First-principles data

orthorhombic AgZn3InS5 (space group No. 20)
functional: DD-RSH-CAM with spin-orbit coupling
calculated electronic band gap: 2.62 eV

(010)-oriented orthorhombic Cu8As surface (space group No. 63)
functional: RPBE
remark: on the Cu side of (010), next to Cu
RPBE energy barrier for O2 dissociation from the molecularly adsorbed state: 0.13 eV
RPBE dissociative adsorption energy of O2 (adjacent fragments): -2.72 eV

LuCrO3 (space group Pnma)
functional: r2SCAN+U
bulk elastic modulus: 214 GPa

orthorhombic CaRhZn2 (space group No. 63)
functional: DFT (r2SCAN)
volume: 18.8 Å³ per atom

GaMo4Te4Se4 (space group F-43m)
functional: DFT (r2SCAN)
formation enthalpy: -0.55 eV atom⁻¹

(01-12)-oriented rhombohedral FeZrF6 surface (space group No. 148)
functional: HSE06, as a correction to r2SCAN+rVV10
ionization potential from the HSE06 hybrid functional: 6.66 eV
hybrid-functional (HSE06) electron affinity at the most stable facet: 2.79 eV

HgCd16Zn7Se16S8 (space group Pm)
functional: HSEsol
formation enthalpy: -0.76 eV atom⁻¹

(101)-oriented tetragonal Nb2OsB2 surface (space group No. 128)
functional: DFT (r2SCAN)
non-dissociative H2O adsorption energy with the r2SCAN functional: -1.01 eV